Computed values

According to PBE0-D3(BJ)//ωB97X-D3(BJ), the protonolysis reaction Sn(CH3)4(g) + CH3CH2OH(g) → Sn(CH3CH2O)(CH3)3(g) + CH4(g) has a ΔH of reaction at 298 K of -50.6 kJ/mol. According to DFT-HSE06, interstitial H near the interfaces of ZrO2 on an interfacial SiO2 layer on Si(001) (a-ZrO2, 1.6 Å from interface 3 = 2nd SiO2/ZrO2 interface, bonds to 1 O (charge +1) or 2 Zr (charge -1)) (remark: one site in one model; shallow levels aren't counted; its depth differs with its charge) has a preferred charge state for a Fermi level at the Si valence-band edge of 1 e and a defect charge state with the Fermi level at the Si conduction band edge of -1 e.